Computed values

- orthorhombic AuCu (Pmma), neutral antisite gold on the copper sublattice, 32-site supercell, μ_Cu at the Cu-rich limit: PET-MAD-S 1.6 (machine-learned potential) (remark: doubtful: it relaxed to a cell whose proportions differ from the given one's by over 8%) formation energy 0.56 eV
- orthorhombic Ru5Pt3 (Cmm2), neutral ruthenium-site vacancy (next to 5 Pt and 7 Ru), 32-site supercell, μ_Ru at the Ru-rich limit: r2SCAN formation energy 1.03 eV
- orthorhombic MnCoAl12 (Amm2), neutral antisite manganese on the aluminum sublattice (next to 9 Al and 2 Co), 42-site supercell, all Δμ = 0 relative to the elemental phases: PBEsol formation energy 0.06 eV
- monoclinic Al7As2Sb5 (Cm), neutral aluminum-site vacancy (site 2 of 7), 42-site supercell, all Δμ = 0 relative to the elemental phases: PBEsol formation energy 2.61 eV